Computed values

RhCo2Ni3Al6 in Amm2, Co-site Fe (site 2 of 2), on 1 of 4 sublattice sites by GGA-PBEsol => ΔE_sub 0.28 eV
PdSeS in P3m1, ultrathin sheet, 1 monolayer by rev-vdW-DF2 (remark: doubtful) => IP 5.66 eV
MnGa2SbO8 in Cmmm, neutral O vacancy (next to 2 Ga and 1 Sb), 24-atom cell by HSE => total magnetic moment per cell 6 μB, maximum local spin moment 2.758 μB
KNa2ScI6 in R3, neutral I vacancy (site 1 of 2), 30-atom cell, from the pure elements by SevenNet-0 (machine-learned potential) => formation energy E_f 1.79 eV